compound & symmetry & theory & remark & result \\
\hline
La2Pd4ZnAl3 & P-4m2 & r2SCAN meta-GGA & - & shear modulus of elasticity 10.1 GPa; elastic modulus 29.3 GPa; Poisson's ratio ν 0.45; density 7.17 g/cm3; K 101 GPa; elastic anisotropy (universal index) 17 \\
Ir$_5$Mo$_3$ & Amm2, #38 & r2SCAN meta-GGA & - & Mo-4d N(E$_F$) per eV per Mo atom 0.72; Ir-5d N(E$_F$) per eV per Ir atom 0.46 \\
Ti$_3$La$_2$BaO$_{10}$ & Cmcm, #63 & r2SCAN shifted to the HSE06 gap & - & threshold energy for direct absorption of 1 per micrometer 4.12 eV; calculated offset of the absorption onset above the band gap 0.51 eV; threshold energy for direct absorption of 10 per micrometer 4.73 eV; α at 589 nm (direct transitions only) 0.00 per μm; photovoltaic efficiency limit of a 0.5 μm film from direct optical transitions 0.1 % \\
Na$_2$H$_2$P$_2$O$_7$·6H$_2$O & C2/c, #15 & r2SCAN+rVV10 & - & CBM effective mass 0.52 m_e \\
C$_{33}$H$_{24}$N$_4$ & P1, #1 & r2SCAN+rVV10 & - & m$_e$* at 7° from a 2.6 m_e; effective mass of electrons at an angle of 30° to [1$\bar{1}$1] 3.3 m_e; effective mass of electrons at an angle of 30° to [1$\bar{1}$$\bar{1}$] 5.3 m_e \\
SrGeIrO$_6$ & P$\bar{3}$1c, #163 & r2SCAN meta-GGA & - & electron effective mass m$_n$* (density of states) 2.5 m_e; conduction-band effective DOS at 300 K 1e+20 cm^-3; energy distance to the next-lowest conduction band with the same spin orientation 0.00 eV; hole mass 4.5 m_e; valence-band density-of-states effective mass 5.2 m_e; effective density of states for holes at T = 300 K 3e+20 cm^-3 \\
WCuCa$_2$O$_6$ & P2$_1$/c, #14 & r2SCAN meta-GGA & elastically unstable & density 6.07 g/cm3 \\
NiAg$_2$O$_3$ & P$\bar{3}$m1, #164 & r2SCAN+U & - & reflectivity (450 nm) 6 %; reflectivity (550 nm) 52 %; reflectivity (633 nm) 74 %; reflectivity (650 nm) 76 % \\
AuPdScY & Amm2, #38 & r2SCAN meta-GGA & - & V$_{zz}$(Y) -2.24 ×10²¹ V/m²; EFG asymmetry parameter η at the Y site 0.07; V$_{zz}$(Sc) 0.34 ×10²¹ V/m²; EFG asymmetry parameter η at the Sc site 0.87; magnitude of C$_Q$(Sc) 1.82 MHz; highest pure quadrupole resonance frequency of scandium 0.357 MHz \\
AsPO$_5$ & P2$_1$2$_1$2$_1$, #19 & r2SCAN meta-GGA & - & elastic constant C$_{11}$ 289 GPa; elastic constant C$_{12}$ 66.3 GPa; elastic constant C$_{13}$ 90.3 GPa; elastic constant C$_{22}$ 128 GPa; elastic constant C$_{23}$ 101 GPa; elastic constant C$_{33}$ 207 GPa \\
C16H23NO8 & P1 & r2SCAN+rVV10 & - & pressure derivative of the band gap -81.6 meV/GPa; calculated dE_g/d ln V 0.94 eV; calculated V(∂E$_g$^dir/∂V) 0.97 eV; K 11.5 GPa \\
IrRh$_9$V$_2$ & P4/mmm, #123 & r2SCAN meta-GGA & - & NN Rh–Rh separation 2.66 angstrom; V–Rh nearest-neighbor distance 2.66 angstrom; Rh–Ir nearest-neighbor distance 2.68 angstrom \\